Computed values

When an adsorbed silver cluster of 5 atoms on single-layer WSe2 (no reaction with the surface) is calculated with PBEsol (remark: the same calculation in r2SCAN+rVV10 missed its lab check; the program warned about an electronic state; the flat form isn't level), the energy of the heaped or upright form less the flat-lying form is 0.03 eV.
We ran ωB97M-V/C-PCM//B3LYP-D4 on the aqueous cleavage of the Ge-H bond of GeH(SiH3)F-H (a cluster model of SiGe) by OH⁻ (3 further explicit waters, etchant at 1 mol/L, associative path) (remark: this method missed its lab check) and found that its free energy of the pre-reaction complex with respect to the isolated reactants at 25 °C is 39.9 kJ mol⁻¹, its G_rel of the 1st intermediate (adduct, T = 25 °C, referenced to separated reactants) is -16.4 kJ mol⁻¹, its relative Gibbs energy ΔG of INT2 (bond cleaved, incoming group bound to the central atom, 25 °C, separated reactants as zero) is 87.8 kJ mol⁻¹ and its ΔG of the product complex vs. separated reactants (25 °C) is -36.2 kJ mol⁻¹.
We ran r²SCAN+rVV10 on the reaction [C5H9O2]* + Mo(CO)6 → [C5H9O2]Mo(CO)5* + CO at a full inhibitor layer of pivalic acid (bound by tBuCOOH + NH2* → C5H9O2* + NH3; 3.4 per nm²), less one molecule per cell, on amorphous Si3N4 with surface densities of 4.3 NH2 and 4.3 NH per nm² (cell footprint 1.16 nm²) (remark: one patch of a glass that a learned potential made; the slab has a lower form) and found that its Bader net atomic charge of the reacting O at the saddle point is -1.25 e, its Bader net atomic charge of the reacting Mo at the saddle point is 1.47 e and its Bader net atomic charge of the reacting C at the saddle point is 1.15 e.
We ran r²SCAN+rVV10 on the reaction Si3H8(g) + H* → SiH3* + Si2H6(g) (exchange with a surface group; the molecule's Si atom gives one of its own H atoms to the leaving group, and takes the surface's) at a surface Si atom on Si(111) surface covered with adsorbed hydrogen (cell cross-section 1.15 nm² parallel to the surface) and found that its TS distance between the two Si atoms that become bonded is 2.84 Å, its TS bond distance Si-H, shorter of the two bonds formed in the reaction is 1.53 Å, its TS bond distance Si-H, longer of the two bonds formed in the reaction is 1.85 Å, its TS bond length of the Si–Si bond that is cleaved is 3.25 Å, its R(Si-H) in the transition-state geometry, shorter of the two bonds broken is 1.55 Å and its transition-state interatomic distance of the Si–H bond broken in the reaction, larger of two values is 1.99 Å.
We ran harmonic transition-state theory on optB88-vdW//rev-vdW-DF2 on MoOBr4* decomposition to MoOBr3* + Br* over Mo/N-terminated β-Mo2N(001) (remark: the same calculation in rev-vdW-DF2 missed its lab check on barriers) and found that its log10(k_f/s⁻¹) at 200 °C is 12.5, its log10(k_f/s⁻¹) at 300 °C is 12.5, its log10(k_f/s⁻¹) at 400 °C is 12.5, its 300 °C reverse rate constant per site at unit coverages, log10(k/s⁻¹) is 2.1 and its log₁₀ of the surface reaction probability per collision from the gas phase at 300 °C is 0.0.
When the isolated neutral Mg–Sb diatomic system (lowest state identified, spin-unrestricted SCF) is calculated with scalar-relativistic r²SCAN (remark: the basis may hold a barely bound electron too tightly), the 2M_S at R = 0.4 Å is 1.
We ran HSE06 on antimony on the molybdenum site in 2H-MoS2 (P63/mmc) and found that its distance between Sb and its nearest neighbor S in the 0 charge state is 2.47 Å, its displacement of Sb from the lattice site in charge state 0 is 0.09 Å, its distance between Sb and its nearest neighbor S in the -1 charge state is 2.47 Å and its displacement of Sb from the lattice site in charge state -1 is 0.06 Å.
When the formation of the YHCl⁺/Cl⁻ ion pair in electron collisions with free YHCl2 molecules is calculated with B2GP-PLYP-D3(BJ)//ωB97X-D3(BJ) (remark: not checked against measurements), the thermochemical threshold at 0 K is 8.23 eV.
We ran DD-RSH-CAM on interstitial tantalum in polar orthorhombic HfO2 (Pca21) (remark: a lower state may be missing; a further charge may be stable; this method missed its lab check) and found that its most positive stable charge state is 5 e and its q_min (lowest stable charge state) is -1 e.
When a Si dangling bond (backed by two Si and one Ge, a model of the Pb1 centre) near the interface of SiO2 on Si0.75Ge0.25(001) pseudomorphic to Si (1.0 Å into the Si0.75Ge0.25 from interface 1, total charge +1, reaction: Si-H + H on an anion → bare Si + H2) is calculated with HISS (remark: one path at one site in one model; the H2 is bound to the site; the same calculation in HSE06 missed its lab check), the ΔE of the transition state vs. lone neutral DB, free H2 and one hole at E_VBM(Si0.75Ge0.25) is 0.31 eV and the final-state energy E_FS measured from the separated neutral dangling bond, gas-phase H2 and hole at the top of the Si0.75Ge0.25 valence band is 0.15 eV.
When AlB2-type VB2 (P6/mmm) is calculated with r²SCAN, the lattice parameter along the a axis is 2.9854 Å and the lattice constant c is 3.0125 Å. Experiment gives it a = 2.998, c = 3.055 Å (C32 (AlB2 type)).
We ran B2GP-PLYP-D3(BJ)//ωB97X-D3(BJ) on gaseous VI2 (name: vanadium diiodide) (remark: not checked against measurements; probably a little low, as the bonds to iodine come out too short) and found that its vertical electron affinity is 1.87 eV.
When gaseous Ru(CNMe) (name: (methyl isocyanide)ruthenium) is calculated with ωB97M-V//ωB97X-D3(BJ), the ΔE_relax (cation, neutral geometry → cation geometry) is -0.26 eV.
We ran PBEsol on r²SCAN+rVV10 geometries on an isolated ZrO2(111) slab of 8 cation planes built from the cubic P-43m phase (adsorbates: none, symmetry: constrained) (remark: not checked against measurements; keeps its phase only while its symmetry is held) and found that its surface energy (mean of both faces) is 1.13 J m-2, its energy above the bulk monoclinic (P21/c) polymorph is 299.4 meV per cation and its size of the vacuum-level shift from one face to the other is 0.08 eV.
We ran HSE06-D3//r²SCAN+rVV10 on SiH4/a-Si2N2O (surface groups per nm²: 1.7 NH2, 3.4 OH, 3.4 NH) (associative (non-dissociative) adsorption at 0.85 nm⁻²) (remark: not checked against measurements; one small patch, and a learned potential made the glass; the surface is metastable, as it has a lower form) and found that its E_ads (negative for stable adsorption) is -0.35 eV.
We ran r²SCAN on a Ga atom (bonded to 4 O; 2.90 Å from the defect) at an O vacancy (charge 0; the missing O was bonded to 2 In and 1 Ga; nearest metals In at 1.5 Å, In at 2.0 Å, Ga at 2.9 Å, Ga at 3.2 Å and In at 3.2 Å) in a-InGaZnO4 (low density, 5.53 g/cc) (remark: such values missed their lab check; a learned potential made the glass) and found that its ⁷¹Ga quadrupole coupling constant (C_Q) is 14.4 MHz and its electric-field-gradient (EFG) asymmetry η is 0.40.